compound; space group; system; functional; remark; result
amorphous SiO2 with one OH group to six Si (modelled as Si36O75H6); -; reaction Si-O + H2 → Si-H + H-O of one molecule with one Si-O bond, at one 1.63 Å bond picked for a low product, with the attacked Si bonded to 4 O, and the leaving O to 2 Si at an angle of 125° to the bond; r2SCAN+rVV10; the glass is a bond-switching model; "calculated electronic gap of the cell at k = 0 before the gas molecule enters 6.28 eV; calculated band gap Eg of the simulation cell (Γ point, pre-reactive complex) 6.34 eV; calculated Γ-point band gap of the cell at the transition state 5.32 eV; calculated Γ–Γ gap of the periodic cell in the product configuration 6.21 eV"
alpha-Al2O3; R-3c; Ca on Al's site, in its lowest form at each charge; HSE06; not checked against measurements; "charge-state +1 relaxation volume, Fermi level pinned to the valence band edge 13.6 Å³; relaxation volume at charge +1, Fermi level at the bottom of the conduction band 21.8 Å³"